monoclinic YLa3O6 (C2/m, monoclinic) by r2SCAN → crystal density 6.36 g/cm³, signed distance to the hull of all other phases (positive above) 28 meV per atom, cohesive energy per atom 6.99 eV/atom